## CsInSe2 (I-42d)
r2SCAN+rVV10 results
electron effective mass for density of states calculations: 0.33 mₑ
m*e along the lightest axis: 0.33 mₑ
electron effective mass in the heaviest direction: 0.40 mₑ
splitting between the lowest and next conduction bands at the conduction band minimum: 1.68 eV
valence-band DOS effective mass: 0.92 mₑ
hole effective mass in the lightest direction: 0.55 mₑ